AgRu (Pmmn) by r2SCAN+rVV10 => theoretical energy band gap 0.00 eV
PtSiTi (F-43m), under biaxial strain of -2.4% in the (001) plane, other dimensions fixed by PBE => mean nearest-neighbor separation 2.514 Å, min. Pt–1NN distance 2.514 Å, longest Pt bond length in the first coordination shell 2.514 Å
NiW (R-3m) by EAM (force field) => mean atomic volume 14.4 Å3/atom
Al9BaFe2 (P6/mmm) by PBE => mean atomic volume 18.2 Å3/atom